Computed values

Calculations on the (012) face of V$_7$HfGd$_7$SiO$_{32}$ (I222) with r²SCAN yield a surface energy per unit area of 1.63 J m⁻². Calculations on the (101) face of CuGeO$_3$ (C2/m) with r2SCAN+U+rVV10 yield a surface energy per unit area of 0.31 J m⁻². Calculations on the (100) face of Cu$_3$Ge$_2$Nb$_2$O$_{12}$ (Pn$\bar{3}$) with r2SCAN+U yield a surface energy per unit area of 1.35 J m⁻². With r²SCAN, we obtain for the (001) surface of MoNiB (Pnma) (no spin) a surface energy per unit area of 3.20 J m⁻². With r²SCAN, we obtain for In$_8$Ir$_2$La$_9$ (Cmmm) a formation energy per atom of -0.68 eV atom⁻¹. Calculations on Ni$_{16}$Dy$_6$Ge$_7$ (Fm$\bar{3}$m) with r²SCAN yield a calculated density of 9.68 g/cm^3, a signed distance to the hull of all other phases (positive above) of 42 meV/atom and a DOS(E$_F$) of 0.71 per eV per atom. With r2SCAN+D4, we obtain for Ta$_4$S (P4/nmm) a calculated density of 14.30 g/cm^3, a signed distance to the hull of all other phases (positive above) of 31 meV/atom and a DOS(E$_F$) of 0.63 per eV per atom. With r²SCAN, we obtain for Cu2Au2O3 (I41/amd) a volume of 13.3 Å³ per atom. With r²SCAN, we obtain for Au$_3$YSm$_2$Sb$_4$ (Cc) a shear modulus G of 43 GPa and a modulus of elasticity in tension of 111 GPa. With r2SCAN+U+rVV10, we obtain for In$_2$Co$_{15}$Ag$_{15}$Sb$_2$O$_{38}$ (P3) a formation energy per atom of -1.02 eV atom⁻¹. Calculations on Sn$_2$Hf$_3$S$_8$ (Pbam) with r2SCAN+rVV10 yield a total magnetic moment per atom of 0.00 Bohr magnetons per atom. In experiments on Li2O2 (P63/mmc), the formation enthalpy is -151.7 kcal/mol (298 K). Calculations on Li2O2 (P-62m) with r²SCAN yield a formation energy per atom of -1.51 eV atom⁻¹. With r2SCAN+rVV10, against HSE06's band edges, we obtain for a H$_{\mathrm{i}}$ center in BeZn$_3$Te$_4$ (P3m1) a donor CTL below the CB minimum of 2.17 eV, an energy of the defect's acceptor level (E$_{VBM}$ = 0) of 0.40 eV, a distance of the deepest charge transition level from the closer band edge of 0.40 eV and a H⁺ interstitial formation energy at the valence band edge of 1.39 eV. With r²SCAN, we obtain for HgPd$_3$ (I4/mmm) a total magnetic moment per atom of 0.00 Bohr magnetons per atom. With r²SCAN, we obtain for CoYSi$_3$ (I4mm) a total magnetic moment per atom of 0.00 Bohr magnetons per atom. With r²SCAN, we obtain for Al2(CN2)3 (Imm2) a formation energy per atom of -0.46 eV atom⁻¹.